DFT results

Task: estimate the DFT-LDA result for tetragonal Hg2SeTe in P-4m2.
Answer: lowest optical phonon at the zone centre (negative if imaginary) 16.97 cm⁻¹

Task: estimate the rev-vdW-DF2 result for tetragonal SnGeO2 in P4/nmm (+2% axial strain in the [110] direction).
Answer: lowest optical phonon at the zone centre (negative if imaginary) -73.95 cm⁻¹

Task: estimate the PET-OMAD-S (machine-learned potential) result for half-Heusler TiCoAs (shear strain of +3% between the [001] and [110] directions).
Answer: lowest optical phonon at the zone centre (negative if imaginary) 239.5 cm⁻¹

Q: What does PET-OMat-S (machine-learned potential) give for rhombohedral Mn2STe in R-3m?
A: The lowest optical phonon at the zone centre (negative if imaginary) is 92.64 cm⁻¹.

Q: What does MACE-MPA-0 (machine-learned potential) give for Zr6TiTe2 in P-62m?
A: The lowest optical phonon at the zone centre (negative if imaginary) is 69.95 cm⁻¹.

Q: What does MACE-MPA-0+D3(BJ) (machine-learned potential) give for trigonal YSc2N3 in P-3m1?
A: The lowest optical phonon at the zone centre (negative if imaginary) is 155.1 cm⁻¹.

Q: What does MACE-MPA-0 (machine-learned potential) give for monoclinic Pd4Au3Ag in C2/m?
A: The lowest optical phonon at the zone centre (negative if imaginary) is 57.71 cm⁻¹.

Task: estimate the DFT (PBE) result for cubic In3Bi in Fm-3m.
Answer: lowest optical phonon at the zone centre (negative if imaginary) 52.86 cm⁻¹

Task: estimate the PET-MAD-S 1.6 (machine-learned potential) result for rhombohedral BAlSb2 in R3m.
Answer: lowest optical phonon at the zone centre (negative if imaginary) 65.89 cm⁻¹

Task: estimate the PET-OMAD-S (machine-learned potential) result for trigonal In3Al3N5P in P3m1.
Answer: lowest optical phonon at the zone centre (negative if imaginary) 32.55 cm⁻¹

Task: estimate the r2SCAN meta-GGA result for rocksalt ScN in Fm-3m (shear strain of +2.25% between the [110] and [001] directions).
Answer: lowest optical phonon at the zone centre (negative if imaginary) 301.2 cm⁻¹

Task: estimate the DFT-LDA result for hexagonal NaLiS2 in P63/mmc.
Answer: lowest optical phonon at the zone centre (negative if imaginary) -59.91 cm⁻¹

Task: estimate the PET-MAD-S 1.6 (machine-learned potential) result for tetragonal Hf2Si3Ge5 in I-4m2.
Answer: lowest optical phonon at the zone centre (negative if imaginary) -28.84 cm⁻¹

Q: What does DFT (PBEsol) give for tetragonal CuInSe2 in P-4m2 (+1% equibiaxial strain in (001))?
A: The lowest optical phonon at the zone centre (negative if imaginary) is 50.23 cm⁻¹.

Q: What does PET-OMAD-S (machine-learned potential) give for MgIrAs2 in R3m?
A: The lowest optical phonon at the zone centre (negative if imaginary) is 41.10 cm⁻¹.

Q: What does PET-OMat-S (machine-learned potential) give for monoclinic W3MoGeSi7 in Pm?
A: The lowest optical phonon at the zone centre (negative if imaginary) is 133.0 cm⁻¹.

Q: What does SevenNet-l3i5 (machine-learned potential) give for orthorhombic TeSnO4 in Cmmm?
A: The lowest optical phonon at the zone centre (negative if imaginary) is -116.5 cm⁻¹.

Task: estimate the r2SCAN meta-GGA result for rhombohedral InGaN2 in R-3m.
Answer: lowest optical phonon at the zone centre (negative if imaginary) 127.1 cm⁻¹

Q: What does SevenNet-0 (machine-learned potential) give for trigonal Ni5Cu3Al4 in P3m1?
A: The lowest optical phonon at the zone centre (negative if imaginary) is 59.96 cm⁻¹.

Task: estimate the DFT (PBEsol) result for AcH2 in Fm-3m (-2.25% uniaxial strain along [111], other dimensions held).
Answer: lowest optical phonon at the zone centre (negative if imaginary) 832.5 cm⁻¹

Q: What does PET-MAD-S 1.6 (machine-learned potential) give for In2Ga3AlSb6 in P3m1?
A: The lowest optical phonon at the zone centre (negative if imaginary) is 25.31 cm⁻¹.

Q: What does PET-OMat-S (machine-learned potential) give for monoclinic Fe5CoNi4 in C2/m?
A: The lowest optical phonon at the zone centre (negative if imaginary) is 99.72 cm⁻¹.

Task: estimate the PET-MAD-S 1.6 (machine-learned potential) result for trigonal ZrMoN2 in P-3m1.
Answer: lowest optical phonon at the zone centre (negative if imaginary) 159.7 cm⁻¹

Q: What does r2SCAN meta-GGA give for trigonal Hg4SeTe3 in P3m1?
A: The lowest optical phonon at the zone centre (negative if imaginary) is 16.51 cm⁻¹.

Task: estimate the RPBE result for antifluorite Na2S in Fm-3m (-0.8% equibiaxial strain in (001)).
Answer: lowest optical phonon at the zone centre (negative if imaginary) 189.8 cm⁻¹

Task: estimate the DFT (PBEsol) result for rhombohedral GeSi5N8 in R-3m.
Answer: lowest optical phonon at the zone centre (negative if imaginary) 219.9 cm⁻¹, mean electronic relative permittivity 5.576, long-wavelength refractive index (mean over directions) 2.361 and birefringence (extraordinary less ordinary index) 0.025

Q: What does SevenNet-0 (machine-learned potential) give for tetragonal Sr2HfTiO6 in P4/m?
A: The lowest optical phonon at the zone centre (negative if imaginary) is -249.2 cm⁻¹.

Task: estimate the PET-MAD-S 1.6 (machine-learned potential) result for NbMo in Imma.
Answer: lowest optical phonon at the zone centre (negative if imaginary) 159.1 cm⁻¹

Q: What does PET-MAD-S 1.6 (machine-learned potential) give for rhombohedral Au4PbP10 in R3m?
A: The lowest optical phonon at the zone centre (negative if imaginary) is 49.18 cm⁻¹.

Task: estimate the bond-order (force field) result for orthorhombic Cd2ZnTe3 in Imm2 (-2% equibiaxial strain in (010)).
Answer: lowest optical phonon at the zone centre (negative if imaginary) 60.51 cm⁻¹

Q: What does DFT (PBE) give for hexagonal BaGa5 in P6/mmm?
A: The lowest optical phonon at the zone centre (negative if imaginary) is 18.50 cm⁻¹.

Task: estimate the DFT (PBEsol) result for trigonal GaScN2 in P3m1.
Answer: lowest optical phonon at the zone centre (negative if imaginary) 144.8 cm⁻¹